Simulation summary

Crystal  Space group  Case  measured  Theory  Calculated Eg^dir [eV]
Cd5Se2Te3  I-4m2  at 3 GPa  -  DFT-PBEsol  0.741
YCl3  P63/m  -  -  HSE06@PBE  5.448
beta-silicon nitride  P6₃/m, #176  biaxially strained by +2.25% in the (112̄0) plane, cell otherwise fixed  unstrained Si3N4 (γ, spinel, Fd-3m): band gap = 5.05 eV (direct)  PBE0@PBE  6.442
YNiSb  F-43m  -  -  DFT (LDA)  1.312